formula  system  method  remark  ¹¹⁵In quadrupolar coupling constant C_Q [MHz]  quadrupole asymmetry parameter η
a-InGaZnO (In:Ga:Zn = 3:1:1)  In atom (bonded to 6 O; 3.65 Å from the defect) at an O vacancy holding two H (charge 0; as two H on metals; the missing O was bonded to 2 In and 1 Ga; nearest metals In at 1.8 Å, Ga at 2.0 Å, In at 2.9 Å, Zn at 3.1 Å and In at 3.3 Å)  DFT-r2SCAN  such values missed their lab check, which had only other elements; a learned potential made the glass; includes a lasting rearrangement of the glass  148  0.46